HSE06 gives the (001) surface of RbCdBr3 (space group Pnma) (ending in Br over Rb, from the bulk band edges) a valence band maximum below the vacuum level of 6.91 eV.
r2SCAN predicts that the Cu1 F11 Na1 Zr2 (011) surface (space group P-1) (a half-occupied layer of F termination above 2 F, from the bulk band edges) has a valence band maximum below the vacuum level of 7.83 eV.
r2SCAN gives the (001) surface of Gd2IrO6 (space group P212121) (ending in O over O, O and Ir, from the bulk band edges) a valence band maximum below the vacuum level of 6.66 eV.
HSE06 predicts that the Cl1 In1 Te1 (010) surface (space group P21/c) (Cl termination above In, from the bulk band edges) has a valence band maximum below the vacuum level of 7.32 eV.
r²SCAN+U gives the Ca2 O8 W3 (22-3) surface (space group Cm) (WO2 (out of Ca2 O8 W3) termination above Ca2W2O6 (out of Ca2 O8 W3) and Ca2 O8 W3, from the bulk band edges) a valence band maximum below the vacuum level of 4.50 eV.
HSE06 predicts that the (1-10) surface plane of švenekite (CaH4As2O8) (H termination above O, from the bulk band edges) has a valence band maximum below the vacuum level of 8.62 eV.
r²SCAN+rVV10 predicts that the (101) surface of SbPO4 (space group P21/m) (ending in O over O and P, from the bulk band edges) has a valence band maximum below the vacuum level of 7.83 eV.
r²SCAN+U predicts that the (001) surface of AgNiF3 (space group Cmcm) (ending in half a plane of AgF over F, from the bulk band edges) has a valence band maximum below the vacuum level of 7.01 eV.